DFT results

monoclinic zirconium(IV) oxide, substitutional Ru impurity at the Zr site, charge -1, spin 1/2, about C1 symmetry, nucleus: Zr with 7 O at 2.05 to 2.27 Å, 3.17 Å from the atom with the most spin
functional: PBEsol on HSE06 geometries
remark: hardly checked against measurements for such a metal; the isotropic part is numerically unsure by about 3 MHz; the isotropic part lacks core polarization
isotropic ⁹¹Zr hyperfine coupling a: -15.7 MHz

hafnium zirconate (HfZrO4) (#7), La–Y complex (La_Zr–Y_Zr), polar orthorhombic phase, Hf and Zr in alternate (001) planes, charge -1, spin 1/2, about C1 symmetry, nucleus: Zr with 7 O at 2.05 to 2.21 Å, 3.11 Å from the atom with the most spin
functional: r²SCAN on HSE06 geometries
remark: this charge is never the stable one; the isotropic part is numerically unsure by about 3 MHz; the isotropic part lacks core polarization; in a test radical the isotropic part was over 25% off the all-electron value
isotropic ⁹¹Zr hyperfine coupling a: 4.53 MHz